Calculations on SrV2O6 (C2/m) with MACE-MPA-0 (machine-learned potential) yield an incompressibility of 55 GPa.